{"compound": "VMoSi₄C₆", "space_group": "P3m1, no. 156", "method": "PET-OMat-S (machine-learned potential)", "ΔHf [eV/atom]": 0.03}
{"compound": "Li₂Ba₂ZrSe₄S", "space_group": "Cm, no. 8", "method": "PET-OMat-S (machine-learned potential)", "ΔHf [eV/atom]": -1.63}